Computed values

r²SCAN run on Zr5Mo (C2/m), (001) surface, ending in Zr over Zr and Mo finished: E_vac − EF = 3.45 eV
r²SCAN run on (010) orthorhombic LaSiAs3 surface (Pna2_1), terminated by As over Si2As finished: isotropic surface stress f (tensile positive) = 0.6 N/m
HSE run on CuTeBr (P21/c) finished: theoretical single-layer band gap = 1.35 eV
r²SCAN run on cubic Ta4C3N (Pm-3m), neutral C vacancy (VC), C-rich conditions finished: formation enthalpy = 0.37 eV
HSE run on FePdTeO6 (P42nm), (100) surface, ending in O over 2 O, from the bulk band edges finished: electron affinity χ = 6.10 eV
DD-RSH-CAM run on orthorhombic Na2LuMoO4(PO4) (Ibca), Mg substituting for Lu (MgLu) (remark: further charges may be stable) finished: (-/0) level relative to the valence band maximum = 3.02 eV, (-/0) level's depth below the conduction band minimum = 5.17 eV
r²SCAN run on (10-1) monoclinic Sr3B2S6 surface (C2/c), terminated by S over Sr finished: γ_surf = 0.38 J m⁻²
r²SCAN with HSE06 band edges run on triclinic SrZnSn(PO4)2 (P-1), In substituting for Sn (InSn) finished: (-/+) level relative to the valence band maximum = 2.07 eV, (-/+) level's depth below the conduction band minimum = 2.45 eV
HSE run on Y3SbO7 (Cmcm), (001) surface, ending in 2 O over YSb, from the bulk band edges finished: electron affinity χ = 1.76 eV
r²SCAN+rVV10 with HSE06 band edges run on tetragonal GaAlSb2 (I-42d), Si substituting for Ga (SiGa), at the defect's most favorable μ limit finished: defect formation energy of the +1 charge state for EF at the valence band edge = 0.22 eV, defect formation energy of the 0 charge state for EF at the valence band edge = 1.61 eV, defect formation energy of the -1 charge state for EF at the valence band edge = 2.68 eV, defect formation energy of the -2 charge state for EF at the valence band edge = 4.65 eV
r²SCAN+rVV10 with HSE06 band edges run on tetragonal Sr4Se3S (P4/mmm), native S interstitial (S_{i}), at the defect's most favorable μ limit finished: defect formation energy of the +2 charge state for EF at the valence band edge = 1.32 eV, defect formation energy of the +1 charge state for EF at the valence band edge = 1.01 eV, defect formation energy of the 0 charge state for EF at the valence band edge = 1.20 eV, defect formation energy of the -1 charge state for EF at the valence band edge = 4.38 eV, defect formation energy of the -2 charge state for EF at the valence band edge = 6.87 eV
r²SCAN run on Sc5Sb3 (Pnma), (011) surface, ending in Sb over Sc finished: isotropic surface stress f (tensile positive) = 0.8 N/m
r²SCAN+rVV10 run on Ge0.938Ag0.062S (Pnma), random-alloy phase finished: ΔE_mix = 11.0 meV atom⁻¹, interaction parameter Ω = 0.376 eV per shared site, crystallographic density Dx = 4.25 g/cm^3, relative volume of mixing ΔV_mix/V_Vegard = 0.0 %
r²SCAN run on (001) post-perovskite CaPtO3 surface, terminated by CaO over O, from the bulk band edges finished: electron affinity χ = 2.35 eV
r²SCAN+rVV10 with HSE06 band edges run on zinc-blende CdTe (F-43m), N substituting for Te (NTe), at the defect's most favorable μ limit finished: defect formation energy of the +1 charge state for EF at the valence band edge = 4.28 eV, defect formation energy of the 0 charge state for EF at the valence band edge = 3.53 eV, defect formation energy of the -1 charge state for EF at the valence band edge = 3.61 eV
HSE run on tetragonal HfSiO4 (I4_1/amd), N substituting for O (NO) finished: zero-phonon transition energy for electron capture by the q = 0 defect = 4.67 eV, structural relaxation energy after a defect of charge 0 captures an electron = 1.40 eV, mean phonon energy ħω for electron capture at q = 0 = 69 meV, lower limit of the Huang-Rhys parameter for electron capture at q = 0 = 20.1, classical electron capture barrier for charge state 0 = 1.91 eV, emission peak energy for radiative electron capture in charge state 0 = 3.27 eV
r²SCAN run on PdAu2F8 (P21/c), (010) surface, ending in F over Au finished: E − E_VBM of occupied surface states = 0.13 eV, isotropic surface stress f (tensile positive) = -0.1 N/m
HSE run on diamond cubic Si, complex of substitutional C and a Li interstitial defect (C_{Si}–Li_{i}) finished: binding energy of the complex for p-type limit, EF = Ev (> 0 is attractive) = -0.19 eV, binding energy of the complex for EF = Ev + Eg/2 (> 0 is attractive) = -0.19 eV, binding energy of the complex for n-type limit, EF = Ec (> 0 is attractive) = -0.19 eV, binding energy of the complex for neutral defects (> 0 is attractive) = -0.19 eV
r²SCAN run on (101) tetragonal Ru5Al4Ge surface (P4/mmm), terminated by RuAl over RuAl and RuGe finished: vertical relaxation of surface aluminum (negative towards the centre of the slab) = -0.18 Å, vertical relaxation of surface ruthenium (negative towards the centre of the slab) = -0.26 Å
r²SCAN run on (102) tetragonal MnCoGa2 surface (P4/mmm), terminated by Ga over MnCo finished: E_vac − EF = 4.65 eV
HSE run on triclinic Lu2Ge2O7 (P-1), Ge antisite on the Lu site (GeLu), 2i site at (0.23, 0.45, 0.24) finished: (-/+) level relative to the valence band maximum = 3.03 eV, (-/+) level's depth below the conduction band minimum = 2.27 eV
HSE run on monoclinic Rb2AgAs3Se6 (P2_1/c), F substituting for Se (FSe), on the 4e position, fractional coordinates 0.09, 0.24, 0.05 finished: (-/+) level relative to the valence band maximum = 1.37 eV, (-/+) level's depth below the conduction band minimum = 0.77 eV
r²SCAN run on (112) tetragonal TiFePt2 surface (I4/mmm), terminated by TiFePt2 over TiFePt2 finished: isotropic surface stress f (tensile positive) = 2.6 N/m
r²SCAN+rVV10 run on (010) orthorhombic GeNF surface (Cmc2_1), terminated by F over Ge, from the bulk band edges finished: electron affinity χ = 5.67 eV
r²SCAN with HSE06 band edges run on Ca2CuZn2P3 (P63/mmc), Li on Ca's site, in the growth that favours it most finished: formation energy with the Fermi level at midgap = -0.18 eV
r²SCAN with HSE06 band edges run on trigonal AgScSe2 (P-3m1), Sc vacancy (VSc) (remark: further charges may be stable) finished: (2-/+) level relative to the valence band maximum = 0.04 eV, (2-/+) level's depth below the conduction band minimum = 1.47 eV, (3-/2-) level relative to the valence band maximum = 0.10 eV, (3-/2-) level's depth below the conduction band minimum = 1.42 eV
r²SCAN with HSE06 band edges run on tetragonal Zn3BeSe4 (I-42m), Se vacancy (VSe) finished: 0–0 transition energy for hole capture starting from charge state +1 = 1.69 eV, relaxation energy for hole capture in charge state +1 = 1.17 eV, ⟨ħω⟩ (h⁺ capture, initial q = +1) = 16 meV, lower-bound estimate of the Huang–Rhys parameter S for hole trapping in charge state +1 = 73.1, classical energy barrier for hole capture by multiphonon emission at charge +1 = 0.06 eV
HSE run on tetragonal Be2SeS (I-42d), N substituting for S (NS) (remark: further charges may be stable) finished: (-/0) level relative to the valence band maximum = 0.14 eV, (-/0) level's depth below the conduction band minimum = 3.56 eV
r²SCAN with HSE06 band edges run on alpha-quartz-type GaAsO4 (P3121), Er on Ga's site, in the growth that favours it most finished: formation energy with the Fermi level at midgap = 1.74 eV
r²SCAN with HSE06 band edges run on tetragonal ZrO2 (P4_2/nmc), Cl substituting for O (ClO) (remark: further charges may be stable) finished: emission FWHM at 300 K for hole capture in charge state 0 = 0.64 eV
r²SCAN+rVV10 with HSE06 band edges run on orthorhombic ZnBeTe2 (Pmn2_1), Al substituting for Be (AlBe), at the defect's most favorable μ limit finished: defect formation energy of the +1 charge state for EF at the valence band edge = -0.68 eV, defect formation energy of the -1 charge state for EF at the valence band edge = 3.75 eV
r²SCAN+U run on (110) cubic perovskite KMnF3 surface, terminated by a half-occupied layer of F over KMnF, from the bulk band edges finished: ionization energy = 6.01 eV